Task: estimate the r2SCAN result for trigonal BaBPO₅ [P3₂21, trigonal].
Answer: formation energy -2.9 eV/atom

Q: What does HSE06 give for tetragonal MgHgS₂ [P4̄m2, tetragonal]?
A: The volume is 24 Å³/atom.

Task: estimate the HSE06 result for rhombohedral InGaO₂ [R3̄m, rhombohedral].
Answer: formation energy -1.5 eV/atom

Task: estimate the r2SCAN result for orthorhombic Sc₅Ge₂Se₂ [Cmce, orthorhombic].
Answer: formation energy -1.3 eV/atom

Q: What does r2SCAN give for ScRuB4 [Cmmm]?
A: The volume is 9 Å³/atom.

Task: estimate the r2SCAN result for rhombohedral Ti₄WC₄N [R3̄m, rhombohedral].
Answer: formation energy -1.0 eV/atom

Q: What does r2SCAN+U give for tetragonal Ni₁₈MnO₂₀ [I4/mmm, tetragonal]?
A: The net magnetic moment is 0.1 μB/atom.

Task: estimate the HSE06 with spin-orbit coupling result for orthorhombic NaP [P2₁2₁2₁, orthorhombic].
Answer: share of Rashba's pattern in the conduction edge's spins in HSE06 0.00 %